## amorphous SiO2 film surface with an areal OH density of 4.1/nm², GeCl4 adsorbed, supercell area of 1.45 nm²
rev-vdW-DF2//r2SCAN+rVV10 results
remark: not checked against measurements; one patch of a glass that a learned potential made; the reference surface relaxed to a lower form; the slab has a lower form
molecular adsorption energy, E(surface + molecule) − E(surface) − E(molecule): -0.56 eV